Q: What does LAK on r2SCAN geometries give for an O atom (bonded to 2 In and 2 Zn; 2.96 Å from the defect) at an O vacancy (charge 0; the missing O was bonded to 1 In and 2 Ga; nearest metals Ga at 1.6 Å, Ga at 1.8 Å, In at 2.5 Å, Ga at 3.0 Å and Zn at 3.2 Å) in amorphous In-Ga-Zn oxide (In:Ga:Zn = 1:3:2) (remark: such values missed their lab check; a learned potential made the glass)?
A: The quadrupole coupling C_Q of ¹⁷O is -2.24 MHz.

Q: What does LAK on r2SCAN geometries give for an O atom (neighbours Ga at 1.90 Å (which has 4 O), Ga at 1.94 Å (5 O), Ga at 2.06 Å (5 O), Ga at 2.13 Å (5 O); 3.66 Å from the defect) at interstitial H (charge -1; as H on metal; nearest metals Ga at 1.6 Å, Ga at 1.6 Å, Ga at 2.5 Å, Ga at 3.1 Å and Ga at 3.3 Å) in amorphous multicomponent oxide with In, Ga and Zn cations in a mole ratio of 1:4:1 (remark: such values missed their lab check; a learned potential made the glass; usually not the lowest form at this charge; includes a lasting rearrangement of the glass)?
A: The quadrupole coupling C_Q of ¹⁷O is 3.22 MHz and the field-gradient asymmetry η is 0.61.

Task: estimate the LAK on r2SCAN geometries result for an O atom (bonded to 3 In at 2.02 to 2.05 Å) in amorphous multicomponent oxide with In, Ga and Zn cations in a mole ratio of 10:1:1 (quenched structure 7, no defects) (remark: such values missed their lab check; a learned potential made the glass).
Answer: quadrupole coupling C_Q of ¹⁷O 3.21 MHz

Task: estimate the HSE06 on r2SCAN geometries result for an O atom (bonded to 3 Ga; 3.54 Å from the defect) at interstitial H (charge -1; as H on metal; nearest metals Ga at 1.6 Å, Ga at 1.7 Å, Ga at 2.8 Å, Ga at 3.0 Å and Ga at 3.1 Å) in amorphous Ga-Zn oxide (Ga:Zn = 5:1) (remark: such values missed their lab check; a learned potential made the glass; usually not the lowest form at this charge).
Answer: quadrupole coupling C_Q of ¹⁷O 5.82 MHz

Q: What does HSE06 on r2SCAN geometries give for an O atom (bonded to 1 In and 2 Ga; 2.83 Å from the defect) at an O vacancy (charge +2; the missing O was bonded to 2 In and 2 Ga; nearest metals In at 2.0 Å, Ga at 2.3 Å, Ga at 2.4 Å, In at 2.5 Å and In at 3.5 Å) in amorphous In-Ga oxide (In:Ga = 1:2) (remark: such values missed their lab check; a learned potential made the glass)?
A: The quadrupole coupling C_Q of ¹⁷O is 5.54 MHz.

Task: estimate the r2SCAN result for an O atom (of a hydroxyl; neighbours Zn at 1.99 Å (which has 4 O), Zn at 2.00 Å (4 O), Zn at 2.15 Å (4 O); H at 0.987 Å; 0.99 Å from the defect) at interstitial H (charge +1; as a hydroxyl; nearest metals Zn at 2.3 Å, Zn at 2.5 Å, Zn at 2.5 Å, In at 2.6 Å and Zn at 2.7 Å) in amorphous In-Zn oxide (In:Zn = 1:2) (remark: such values missed their lab check; a learned potential made the glass; the sign means little, as η is near 1).
Answer: quadrupole coupling C_Q of ¹⁷O 4.46 MHz and field-gradient asymmetry η 1

Task: estimate the HSE06 on r2SCAN geometries result for an O atom (bonded to 2 In, 1 Ga and 1 Zn; 2.98 Å from the defect) at interstitial H (charge -1; as H on metal; nearest metals Ga at 1.7 Å, In at 2.2 Å, Ga at 2.8 Å, Zn at 2.9 Å and In at 3.0 Å) in amorphous In-Ga-Zn oxide (In:Ga:Zn = 2:3:1) (remark: such values missed their lab check; a learned potential made the glass; usually not the lowest form at this charge; includes a lasting rearrangement of the glass).
Answer: quadrupole coupling C_Q of ¹⁷O -1.42 MHz

Q: What does LAK on r2SCAN geometries give for an O atom (bonded to 2 In and 1 Ga; 2.85 Å from the defect) at an O vacancy (charge 0; the missing O was bonded to 2 In and 1 Ga; nearest metals In at 1.9 Å, In at 2.1 Å, Ga at 2.1 Å, In at 3.4 Å and In at 3.5 Å) in amorphous In-Ga oxide (In:Ga = 3:1) (remark: such values missed their lab check; a learned potential made the glass; it may ionize in a larger cell)?
A: The quadrupole coupling C_Q of ¹⁷O is 5.46 MHz.